First-principles data

Task: estimate the rev-vdW-DF2//r²SCAN+rVV10 result for the reaction OH(surface) + 1/2 Cl2(g) → Cl(surface) + 1/2 O2(g) + 1/2 H2(g) on OH-covered am-InGaZnO4 in a rearranged geometry, with 0.9 × 10¹⁴ OH/cm² replaced by Cl (1.16 nm² cell) (remark: not checked against measurements; one patch of a glass that a learned potential made).
Answer: average reaction energy from zero to this coverage 0.63 eV

Task: estimate the r²SCAN+rVV10 result for OH-terminated amorphous SiO2 (restructured, HCl uptake of 2.8 molecules nm⁻²) (1.45 nm² cell) (remark: a rebuilt layer, which a real surface needn't reach; from a provisional projection; one patch of a glass that a learned potential made).
Answer: ICOHP_avg,before of retained Si–O back bonds for surface Si that ends up bonded to 1 added Cl -8.75 eV and avg. ICOHP (Si–O back bonds, intact), after modification, surface Si bound to 1 added Cl -8.74 eV

Q: What does transition-state theory on optB88-vdW//r²SCAN+rVV10 give for the reaction O-H* + HfI4 → O-HfI3* + HI at a full inhibitor layer of butylphosphonic acid (bound by BuPO3H2 + OH* → PC4H10O3* + H2O; 3.3 per nm²), less one molecule per cell, on amorphous HfO2 with 6.7 OH per nm² (1.19 nm² cell, gas at 10 Pa) (remark: not checked against measurements; from a constrained structure, not a true saddle; one patch of a glass that a learned potential made; the products lie above the transition state; with estimated vibrations)?
A: The common logarithm of the net per-site reaction rate in s⁻¹ at 150 °C, competition from other reactions ignored is 1.5, the common logarithm of the net per-site reaction rate in s⁻¹ at 250 °C, competition from other reactions ignored is 3.4 and the common logarithm of the net per-site reaction rate in s⁻¹ at 350 °C, competition from other reactions ignored is 3.2.